Simulation summary

| compound | symmetry | method | result |
|---|---|---|---|
| ScV2O6 | Cm | DFT-HSE06 | computed E_g (direct) 2.05 eV |
| orthorhombic In4Ba5Sb6 | Pmmn, orthorhombic | DFT-HSE06 | computed E_g (direct) 0.76 eV; computed SOC-corrected band gap 0.67 eV; computed minimum direct band gap with spin-orbit coupling 0.69 eV |
| trigonal Nb3Br7Cl | P3m1, trigonal | DFT-HSE06 | computed E_g (direct) 1.26 eV |
| orthorhombic Hg2Co2O2(SO4)2·H2O | Pbcm, orthorhombic | r2SCAN+U | computed E_g (direct) 2.35 eV; computed SOC-corrected band gap 2.36 eV |